First-principles data

## Sc4In2O9 (space group P-3c1, #165), copper interstitial (Cu_i)
r2SCAN results
net spin moment change of the simulation cell after inserting one copper atom: 0.00 μ_B